crystal	symmetry	system	functional	remark	lowest antisite pair formation energy [eV]
HfCuGa	F-43m	elements: metals	DFT (r2SCAN)	another defect is cheaper	1.74